Calculated properties

Crystal  Symmetry  Case  Theory  Remark  Result
ZnS  F-43m  in tension along [100], other stresses relaxed  r2SCAN meta-GGA  past the first instability in r2SCAN  lowest vibrational frequency of a small supercell strained 32.5% in tension (rigid translations removed, imaginary shown as negative) -2.54 THz; lowest vibrational frequency of a small supercell strained 35% in tension (rigid translations removed, imaginary shown as negative) -4.07 THz; lowest vibrational frequency of a small supercell strained 37.5% in tension (rigid translations removed, imaginary shown as negative) -5.17 THz; lowest vibrational frequency of a small supercell strained 40% in tension (rigid translations removed, imaginary shown as negative) -6.09 THz; lowest vibrational frequency of a small supercell strained 45% in tension (rigid translations removed, imaginary shown as negative) -7.59 THz
NbAl3  I4/mmm  D022 structure, in tension along [101], other stresses relaxed  r2SCAN meta-GGA  -  lowest vibrational frequency of a small supercell strained 15% in tension (rigid translations removed, imaginary shown as negative) -0.55 THz
ruthenium monosilicide (RuSi)  No. 221  pure shear stress on the (001) plane in the [100] direction  r2SCAN meta-GGA  past the first instability in r2SCAN  min. phonon freq. (14% shear strain, small-supercell q-points, excl. Γ acoustic modes, imaginary if < 0) -3.56 THz; min. phonon freq. (17.5% shear strain, small-supercell q-points, excl. Γ acoustic modes, imaginary if < 0) -5.05 THz; min. phonon freq. (28% shear strain, small-supercell q-points, excl. Γ acoustic modes, imaginary if < 0) -7.38 THz
vanadium aluminum carbide (V₂AlC)  No. 194  MAX-phase structure under uniaxial tensile stress along [21̄1̄0], lateral and shear stresses relaxed to zero  r2SCAN meta-GGA  run without spin, though a magnetic state lies lower at the highest stress; past the first instability in r2SCAN  lowest vibrational frequency of a small supercell strained 20% in tension (rigid translations removed, imaginary shown as negative) -2.27 THz
trinickel aluminide (Ni₃Al)  No. 221  L12-ordered, fully relaxed [111] tensile test  DFT (PBEsol)  past the first instability in PBEsol  lowest vibrational frequency of a small supercell strained 12.5% in tension (rigid translations removed, imaginary shown as negative) -0.93 THz; lowest vibrational frequency of a small supercell strained 20% in tension (rigid translations removed, imaginary shown as negative) -3.43 THz
tantalum trialuminide (TaAl₃)  No. 139  TiAl3-type (D022) structure, pulled in tension along [001] under a constant hydrostatic tension of 2 GPa, other stresses allowed to relax, stress and strain zeroed at the hydrostatic state  r2SCAN meta-GGA  past the first instability in r2SCAN  lowest vibrational frequency of a small supercell strained 15% in tension (rigid translations removed, imaginary shown as negative) -0.30 THz; lowest vibrational frequency of a small supercell strained 17.5% in tension (rigid translations removed, imaginary shown as negative) -1.50 THz; lowest vibrational frequency of a small supercell strained 20% in tension (rigid translations removed, imaginary shown as negative) -2.13 THz
Co  P63/mmc  under a constant hydrostatic pressure of 4 GPa, in tension along [0001], other stresses relaxed, stress and strain counted from the hydrostatic state  DFT (PBEsol)  past the first instability in PBEsol  lowest vibrational frequency of a small supercell strained 12.5% in tension (rigid translations removed, imaginary shown as negative) -1.91 THz; lowest vibrational frequency of a small supercell strained 20% in tension (rigid translations removed, imaginary shown as negative) -3.97 THz
pentatungsten trisilicide (W₅Si₃)  No. 140  structure type W₅Si₃, tensile axis ∥ [110], other σ_ij = 0  r2SCAN meta-GGA  past the first instability in r2SCAN  softest optical mode frequency at Γ, 12.5% tensile strain, imaginary values negative -0.29 THz
strontium fluoride (SrF₂)  No. 225  C1 (fluorite) structure, fully relaxed tensile deformation in the [100] direction  r2SCAN meta-GGA  past the first instability in r2SCAN  lowest vibrational frequency of a small supercell strained 17.5% in tension (rigid translations removed, imaginary shown as negative) -2.16 THz; lowest vibrational frequency of a small supercell strained 27.5% in tension (rigid translations removed, imaginary shown as negative) -5.16 THz; lowest vibrational frequency of a small supercell strained 42.5% in tension (rigid translations removed, imaginary shown as negative) -7.34 THz
cobalt aluminide (CoAl)  No. 221  one-dimensional strain normal to (111), laterally clamped  r2SCAN meta-GGA  run without spin, though a magnetic state lies lower at the highest stress  lowest vibrational frequency of a small supercell strained 21% in tension (rigid translations removed, imaginary shown as negative) 2.21 THz
Ag  Fm-3m  in shear on (110) along [001], other stresses relaxed  r2SCAN meta-GGA  past the first instability in r2SCAN  min. phonon freq. (17.5% shear strain, small-supercell q-points, excl. Γ acoustic modes, imaginary if < 0) -0.06 THz; min. phonon freq. (21% shear strain, small-supercell q-points, excl. Γ acoustic modes, imaginary if < 0) -0.92 THz
nickel monoaluminide (NiAl)  No. 221  tensile loading in the [210] direction, uniaxial stress state  r2SCAN meta-GGA  -  lowest vibrational frequency of a small supercell strained 22.5% in tension (rigid translations removed, imaginary shown as negative) 3.14 THz; lowest vibrational frequency of a small supercell strained 27.5% in tension (rigid translations removed, imaginary shown as negative) 1.30 THz